First-principles data

PBE+D3(BJ) run on monoclinic WMoS4 in Pm, no. 6, two-dimensional crystal, 3 layers thick finished: average nearest-neighbor distance ⟨dNN⟩ = 2.403 angstrom, distance between the outermost atomic planes = 15.22 angstrom, avg. interlayer spacing = 6.039 angstrom
rev-vdW-DF2 run on hexagonal boron monoarsenide (BAs) in P-6m2, no. 187, two-dimensional crystal, 4 layers thick finished: average nearest-neighbor distance ⟨dNN⟩ = 1.956 angstrom, distance between the outermost atomic planes = 11.11 angstrom, avg. interlayer spacing = 3.687 angstrom
PBEsol run on gallium mononitride (GaN), (110)-oriented film, around 10 angstroms thick, outermost gallium swapped out for aluminum finished: average nearest-neighbor distance ⟨dNN⟩ = 1.877 angstrom, distance between the outermost atomic planes = 7.863 angstrom, distance from a substituent to the closest unsubstituted atom of the slab = 1.798 angstrom
PBEsol run on hexagonal MgIn2TiN4(11-20) surface in P-6m2, no. 187, 8.8 Å slab finished: average nearest-neighbor distance ⟨dNN⟩ = 2.009 angstrom, vertical distance between the film's topmost and bottommost nuclei = 7.516 angstrom, shortest interatomic distance = 1.761 angstrom
PBE+D3(BJ) run on orthorhombic NdLaTe6 in Amm2, no. 38, two-dimensional crystal, 1-layer finished: average nearest-neighbor distance ⟨dNN⟩ = 3.154 angstrom, distance between the outermost atomic planes = 9.320 angstrom, cell parameter a = 4.371 angstrom
r²SCAN run on vacancy-ordered double perovskite rubidium hexachlorostannate(IV), (111) face, 17.5 Å slab finished: average nearest-neighbor distance ⟨dNN⟩ = 2.689 angstrom, vertical distance between the film's topmost and bottommost nuclei = 14.59 angstrom, shortest interatomic distance = 2.438 angstrom
PBE run on tetragonal Ba2TiMnSb4(100) surface in I-4m2, no. 119, 11.1 Å slab (remark: doubtful) finished: average nearest-neighbor distance ⟨dNN⟩ = 2.981 angstrom, vertical distance between the film's topmost and bottommost nuclei = 9.200 angstrom, shortest interatomic distance = 2.621 angstrom
PBEsol run on tetragonal SrAgNiAs2(100) surface in I-4m2, no. 119, 8.5 Å slab finished: average nearest-neighbor distance ⟨dNN⟩ = 2.554 angstrom, vertical distance between the film's topmost and bottommost nuclei = 7.561 angstrom, shortest interatomic distance = 2.299 angstrom
PBE+D3(BJ) run on GeSSe in P3m1, sheet, 3 layers finished: average nearest-neighbor distance ⟨dNN⟩ = 2.478 angstrom, distance between the outermost atomic planes = 14.62 angstrom, avg. interlayer spacing = 5.849 angstrom
PBEsol run on phenacite-type trigermanium tetranitride(0001) surface, 4.6 Å slab finished: average nearest-neighbor distance ⟨dNN⟩ = 1.789 angstrom, vertical distance between the film's topmost and bottommost nuclei = 3.846 angstrom, shortest interatomic distance = 1.731 angstrom
PBE run on corundum-type dirhodium trioxide(0001) surface, 4.7 Å slab finished: average nearest-neighbor distance ⟨dNN⟩ = 1.951 angstrom, vertical distance between the film's topmost and bottommost nuclei = 2.482 angstrom, shortest interatomic distance = 1.929 angstrom
PBE run on iridium (Ir), (111) face, 6.7 Å slab finished: average nearest-neighbor distance ⟨dNN⟩ = 2.688 angstrom, vertical distance between the film's topmost and bottommost nuclei = 4.347 angstrom, shortest interatomic distance = 2.688 angstrom
PBE run on wurtzite MgTe in P63mc, (10-10) surface, 4.0 Å film finished: average nearest-neighbor distance ⟨dNN⟩ = 2.740 angstrom, vertical distance between the film's topmost and bottommost nuclei = 1.972 angstrom, shortest interatomic distance = 2.740 angstrom
PBE run on orthorhombic Cu3Zn2(001) surface in Immm, no. 71, 20.0 Å slab finished: average nearest-neighbor distance ⟨dNN⟩ = 2.577 angstrom, vertical distance between the film's topmost and bottommost nuclei = 18.43 angstrom, shortest interatomic distance = 2.509 angstrom
PBE run on InAlBi2 in R-3m, (11-20) surface, 6.4 Å film finished: average nearest-neighbor distance ⟨dNN⟩ = 2.930 angstrom, vertical distance between the film's topmost and bottommost nuclei = 5.287 angstrom, shortest interatomic distance = 2.744 angstrom
PBEsol run on trigonal In2GaAs2Sb(11-20) surface in P3m1, no. 156, 6.5 Å slab finished: average nearest-neighbor distance ⟨dNN⟩ = 2.579 angstrom, vertical distance between the film's topmost and bottommost nuclei = 5.251 angstrom, shortest interatomic distance = 2.429 angstrom